formula; case; functional; remark; result
Al(CH₃)₂Cl/Mo(110) adsorption system; -; rev-vdW-DF2; some starts fell apart, so it may be short-lived; "change in zero-point energy upon adsorption -0.01 eV; q_Bader(ads) -0.31 e; ΔΦ upon adsorption (1 adsorbate per 1.12 nm²) -0.47 eV; wavenumber of the stiffest harmonic adsorbate mode 3009 1/cm"
CH₃C(O)NCH₂/Ru(101̄5) adsorption system; -; rev-vdW-DF2; -; "change in zero-point energy upon adsorption 0.03 eV; q_Bader(ads) -0.61 e; ΔΦ upon adsorption (1 adsorbate per 1.35 nm²) -0.46 eV; wavenumber of the stiffest harmonic adsorbate mode 3059 1/cm"
SiI₃OH adsorbed on Si-terminated t-WSi₂(112); -; rev-vdW-DF2; -; "change in zero-point energy upon adsorption 0.01 eV; q_Bader(ads) 0.03 e; ΔΦ upon adsorption (1 adsorbate per 1.24 nm²) -0.27 eV; wavenumber of the stiffest harmonic adsorbate mode 3295 1/cm"
SiBrI3 adsorbed on Si-terminated Mo3Si(110); -; rev-vdW-DF2; -; "change in zero-point energy upon adsorption 0 eV; q_Bader(ads) -0.58 e; ΔΦ upon adsorption (1 adsorbate per 1.35 nm²) 0.30 eV; wavenumber of the stiffest harmonic adsorbate mode 386 1/cm"
HF on Co/Si-terminated CoSi(100); -; rev-vdW-DF2; -; "change in zero-point energy upon adsorption 0.03 eV; q_Bader(ads) -0.04 e; ΔΦ upon adsorption (1 adsorbate per 1.17 nm²) 0.04 eV; wavenumber of the stiffest harmonic adsorbate mode 3596 1/cm"
AlHF₂/Ir(111) adsorption system; -; rev-vdW-DF2; a bond is so stretched that an adsorbate may be little more than its pieces; "change in zero-point energy upon adsorption 0.04 eV; q_Bader(ads) 0.51 e; ΔΦ upon adsorption (1 adsorbate per 1.03 nm²) 0.52 eV; wavenumber of the stiffest harmonic adsorbate mode 2018 1/cm"
O2 adsorbed on W(110); -; rev-vdW-DF2; some starts fell apart, so it may be short-lived; "change in zero-point energy upon adsorption 0.05 eV; q_Bader(ads) -0.68 e; ΔΦ upon adsorption (1 adsorbate per 1.14 nm²) 0.49 eV; wavenumber of the stiffest harmonic adsorbate mode 1248 1/cm"
AlHI₂ adspecies on the Al termination of RuAl(100); -; rev-vdW-DF2; -; "change in zero-point energy upon adsorption 0.05 eV; q_Bader(ads) -0.44 e; ΔΦ upon adsorption (1 adsorbate per 1.07 nm²) 0.64 eV; wavenumber of the stiffest harmonic adsorbate mode 1333 1/cm"
SiF3I adsorbed on Si-terminated NiSi2(111); -; rev-vdW-DF2; -; "change in zero-point energy upon adsorption 0.02 eV; q_Bader(ads) -0.03 e; ΔΦ upon adsorption (1 adsorbate per 1.15 nm²) 0.00 eV; wavenumber of the stiffest harmonic adsorbate mode 944 1/cm"
AlCp adsorbed on Al-terminated θ-CuAl2(001); -; rev-vdW-DF2; -; "change in zero-point energy upon adsorption 0.03 eV; q_Bader(ads) 0.01 e; ΔΦ upon adsorption (1 adsorbate per 1.46 nm²) -0.34 eV; wavenumber of the stiffest harmonic adsorbate mode 3154 1/cm"
CH₂CCH₂ on Al/Rh-terminated RhAl(110); -; rev-vdW-DF2; -; "change in zero-point energy upon adsorption 0.07 eV; q_Bader(ads) -0.86 e; ΔΦ upon adsorption (1 adsorbate per 1.01 nm²) -0.26 eV; wavenumber of the stiffest harmonic adsorbate mode 3028 1/cm"
CH₃C(CH₂)OH/Rh(111) adsorption system; -; rev-vdW-DF2; -; "change in zero-point energy upon adsorption 0 eV; q_Bader(ads) -0.10 e; ΔΦ upon adsorption (1 adsorbate per 1.01 nm²) -0.73 eV; wavenumber of the stiffest harmonic adsorbate mode 3462 1/cm"
AlH₂Cl adspecies on the Al termination of Al₃Ta(110); -; rev-vdW-DF2; -; "change in zero-point energy upon adsorption 0.07 eV; q_Bader(ads) -0.94 e; ΔΦ upon adsorption (1 adsorbate per 1.4 nm²) 0.45 eV; wavenumber of the stiffest harmonic adsorbate mode 1309 1/cm"
Al(CH3CH(CH2)CH3)2Cl adsorbed on Al/Ni-terminated NiAl(110); -; rev-vdW-DF2; -; "change in zero-point energy upon adsorption -0.04 eV; q_Bader(ads) -0.24 e; ΔΦ upon adsorption (1 adsorbate per 1.64 nm²) -0.07 eV; wavenumber of the stiffest harmonic adsorbate mode 3020 1/cm"
NH3 adsorbed on Si-terminated ZrSi2(021) (axes c < a < b); -; rev-vdW-DF2; -; "change in zero-point energy upon adsorption 0.11 eV; q_Bader(ads) 0.02 e; ΔΦ upon adsorption (1 adsorbate per 0.92 nm²) -0.79 eV; wavenumber of the stiffest harmonic adsorbate mode 3429 1/cm"
CH₂CHOH/Co(0001) adsorption system; -; rev-vdW-DF2; -; "change in zero-point energy upon adsorption -0.01 eV; q_Bader(ads) -0.35 e; ΔΦ upon adsorption (1 adsorbate per 0.85 nm²) -0.82 eV; wavenumber of the stiffest harmonic adsorbate mode 3522 1/cm"
Si₂H₆ adsorbed on Si-terminated t-MoSi₂(112); -; rev-vdW-DF2; -; "change in zero-point energy upon adsorption 0.02 eV; q_Bader(ads) -0.05 e; ΔΦ upon adsorption (1 adsorbate per 1.24 nm²) -0.01 eV; wavenumber of the stiffest harmonic adsorbate mode 2148 1/cm"
CH₃C(CH₂)NCCH₂ adspecies on the Si termination of CoSi₂(111); -; rev-vdW-DF2; -; "change in zero-point energy upon adsorption 0.07 eV; q_Bader(ads) -1.16 e; ΔΦ upon adsorption (1 adsorbate per 1.12 nm²) -0.80 eV; wavenumber of the stiffest harmonic adsorbate mode 3162 1/cm"
cyclo[CH2CH2CH2CH2CHCH] adsorbed on Al-terminated γ-TiAl(110); -; rev-vdW-DF2; -; "change in zero-point energy upon adsorption 0.01 eV; q_Bader(ads) -0.08 e; ΔΦ upon adsorption (1 adsorbate per 1.37 nm²) -0.45 eV; wavenumber of the stiffest harmonic adsorbate mode 3045 1/cm"
SiI3CH3 adsorbed on Si-terminated PtSi(011) (axes b < a < c); -; rev-vdW-DF2; -; "change in zero-point energy upon adsorption 0.01 eV; q_Bader(ads) 0.03 e; ΔΦ upon adsorption (1 adsorbate per 1.58 nm²) -0.55 eV; wavenumber of the stiffest harmonic adsorbate mode 3039 1/cm"
CoAl(110) slab, Al/Co-terminated, with adsorbed atomic F; -; rev-vdW-DF2; -; "change in zero-point energy upon adsorption 0.04 eV; q_Bader(ads) -0.85 e; ΔΦ upon adsorption (1 adsorbate per 0.91 nm²) 0.12 eV; wavenumber of the stiffest harmonic adsorbate mode 431 1/cm"
CH₃C(CH₂)NH₂ on Ni/Si-terminated NiSi(111); -; rev-vdW-DF2; -; "change in zero-point energy upon adsorption 0.08 eV; q_Bader(ads) -1.25 e; ΔΦ upon adsorption (1 adsorbate per 1.16 nm²) -0.94 eV; wavenumber of the stiffest harmonic adsorbate mode 3313 1/cm"
AlBr₂Cl on Al/Sc-terminated Al₃Sc(111); -; rev-vdW-DF2; -; "change in zero-point energy upon adsorption 0 eV; q_Bader(ads) -1.02 e; ΔΦ upon adsorption (1 adsorbate per 1.16 nm²) 0.58 eV; wavenumber of the stiffest harmonic adsorbate mode 484 1/cm"
AlH₂(acac)/Cu(111) adsorption system; acac: acetylacetonate; rev-vdW-DF2; some starts fell apart, so it may be short-lived; "change in zero-point energy upon adsorption -0.03 eV; q_Bader(ads) 0.29 e; ΔΦ upon adsorption (1 adsorbate per 0.9 nm²) -1.46 eV; wavenumber of the stiffest harmonic adsorbate mode 3117 1/cm"
CH₃CH₂NHCH₃ on δ-Ni₂Si(100), Ni-terminated, in the b < a < c axis setting; -; rev-vdW-DF2; -; "change in zero-point energy upon adsorption 0.05 eV; q_Bader(ads) 0.11 e; ΔΦ upon adsorption (1 adsorbate per 1.05 nm²) -1.19 eV; wavenumber of the stiffest harmonic adsorbate mode 3338 1/cm"
(CH3)2NNH2 adsorbed on N-terminated ε-TaN(10-11); -; rev-vdW-DF2; -; "change in zero-point energy upon adsorption 0.08 eV; q_Bader(ads) 0.06 e; ΔΦ upon adsorption (1 adsorbate per 1.12 nm²) -1.28 eV; wavenumber of the stiffest harmonic adsorbate mode 3298 1/cm"
surface-bound HN(CH₃)₂ on IrSi (011) in the b < a < c axis setting, Si-terminated; -; rev-vdW-DF2; -; "change in zero-point energy upon adsorption 0.09 eV; q_Bader(ads) 0.00 e; ΔΦ upon adsorption (1 adsorbate per 1.57 nm²) -0.89 eV; wavenumber of the stiffest harmonic adsorbate mode 3277 1/cm"
SiCl2F2 adsorbed on Si-terminated C54-TiSi2(111); -; rev-vdW-DF2; -; "change in zero-point energy upon adsorption 0.02 eV; q_Bader(ads) -0.05 e; ΔΦ upon adsorption (1 adsorbate per 1.36 nm²) 0.06 eV; wavenumber of the stiffest harmonic adsorbate mode 942 1/cm"
AlCl₂F on Al/Ir-terminated IrAl(110); -; rev-vdW-DF2; -; "change in zero-point energy upon adsorption 0.02 eV; q_Bader(ads) -0.12 e; ΔΦ upon adsorption (1 adsorbate per 1.02 nm²) 0.59 eV; wavenumber of the stiffest harmonic adsorbate mode 555 1/cm"
CH₄ adspecies on the Si termination of Mo₅Si₃(110); -; rev-vdW-DF2; -; "change in zero-point energy upon adsorption 0.02 eV; q_Bader(ads) -0.03 e; ΔΦ upon adsorption (1 adsorbate per 1.01 nm²) -0.02 eV; wavenumber of the stiffest harmonic adsorbate mode 3055 1/cm"